Crystal	Case	Method	Average distance between the defect B atom and 3 neighboring O atoms [Å]
magnesia (MgO)	B–Sc defect pair (B(Mg)–Sc(Mg)), charge state +1, Cs symmetry	HSE06 at r²SCAN's lattice	1.532